DFT-LDA gives ordered GeS0.5Se0.25Te0.25 in I-4m2 an atomic volume of 21 Å^3/atom.
revPBE+D3 gives Sr2CaO3 in P-3m1 (-1.2% biaxial strain in the (0001) plane) (remark: without LO-TO splitting) an ω_max(Γ) of 482 cm^-1.
r²SCAN predicts that VTi4CN4 in R3m (+1% uniaxial deformation along [0001], cell otherwise fixed) has a mean density of states in a window of roughly ±0.2 eV centred on E_F of 0.466 states/eV per atom.
PET-OMat-S (machine-learned potential) predicts that NiV2 in Fm-3m has an enthalpy of formation of 0.5 eV per atom.
GGA-PBEsol gives a sheet of Bi2S3 an ionization potential of 6.4 eV.
GW (G0W0 from PBE) predicts that antifluorite SnMg2 in Fm-3m (under 8 GPa) has a calculated smallest valence-to-conduction band gap at the same k-point of 2.683 eV. In experiments on SnMg2 (Fm-3m) at ambient pressure, the smallest direct gap is 1.2 eV.
rigid-ion Morse (force field) predicts that ordered BaZr0.5Ti0.5O3 in Pmm2 ([001] axis strained uniaxially by +1.5%) (remark: doubtful) has an elastic strain energy of 2.359 meV/atom and a uniaxial stress σ (positive in tension) of 3.562 GPa.
r²SCAN gives Sn5CdMg2O8 in Pm (under 2 GPa) (remark: doubtful: the gap is so narrow that the bands may be crossed or inverted) a calculated smallest valence-to-conduction band gap at the same k-point of 1.057 eV.
r2SCAN+D3(BJ) gives ZrBr4 in P2/c (+3% (001) biaxial strain, out-of-plane dimension fixed) (remark: doubtful) a directionally averaged hole effective mass (harmonic mean) of 1.859 m0.
RPBE gives ordered ZnSe0.4Te0.6 in I-4m2 a calculated smallest valence-to-conduction band gap at the same k-point of 0.967 eV.
GGA-PBEsol predicts that a sheet of Bi5SbSeTe8 (uniaxial strain ε_xx = +0.75%, x ∥ shortest lattice vector) has a unit-cell parameter a of 4.330 Å, a lattice constant b of 22.34 Å, an average nearest-neighbour interatomic distance of 3.040 Å, a height difference Δz between the highest and lowest atoms of 7.456 Å, a shortest Sb–X distance (X in the first shell) of 2.949 Å and a maximum first-shell bond length around antimony of 3.152 Å.
GGA-PBEsol predicts that monoclinic WO3 in P21/c (+2.4% (100) biaxial strain, out-of-plane dimension fixed) has a calculated smallest valence-to-conduction band gap at the same k-point of 1.380 eV. In the lab, unstrained WO3 (P21/c) shows a smallest direct gap of 3.5 eV (direct optical gap, photoelectrochemical).